Formula & Space group & System & Theory & Remark & Result \\
\hline
PdTeI & P4_2/mmc, tetragonal & geometry optimized at the r²SCAN level & HSE06 & without dispersion, so weakly bound layers or chains may lie too far apart & ballistic conductance per unit area across the (001) plane 0.495 ×10¹⁵ S/m²; ballistic conductance per unit area across the (100) plane 0.0406 ×10¹⁵ S/m²; ballistic conductance per unit area across the (110) plane 0.0425 ×10¹⁵ S/m²; ballistic conductance per unit area across the (101) plane 0.407 ×10¹⁵ S/m²; ballistic conductance per unit area across the (111) plane 0.355 ×10¹⁵ S/m² \\
the gas-phase dissociative ionization e⁻ + GeMe3(NHtBu) → GeMe2(NHtBu) + CH3⁺ + 2 e⁻ & - & - & PBE0-D3(BJ)//ωB97X-D3(BJ) & not checked against measurements & thermochemical threshold Eth(0 K) 13.18 eV \\
4H-SiC & P63mc & vacancy of Si next to interstitial F, 4H polytype, charge -2, spin 1/2, on the quasi-cubic site of Si, about Cs symmetry, nucleus: Si with 4 C at 1.83 to 1.90 Å, 1.83 Å from the atom with the most spin & r²SCAN on HSE06 geometries & - & local spin population from Voronoi analysis 0.012 electrons \\
β-Ga2O3 & C2/m & interstitial Ga, charge +2, spin 1/2, about Cs symmetry, nucleus: O with 3 Ga at 1.80 to 1.92 Å, 5.07 Å from the atom with the most spin, mean of 2 alike & DD-PBE0 on HSE06 geometries & this charge is never the stable one & isotropic ¹⁷O hyperfine constant A_iso -3.73 MHz; ¹⁷O axial hyperfine parameter b with A∥ = a + 2b -0.42 MHz; quadrupolar coupling constant χ of oxygen-17 6.72 MHz; local spin population from Voronoi analysis 0.002 electrons \\